Simulation summary

- Tl₂CaCdCl₆ (space group P4mm): HSE06 theoretical band gap 5.27 eV
- FrRb₂SiF₇ (space group P4/mbm): HSE06 theoretical band gap 7.23 eV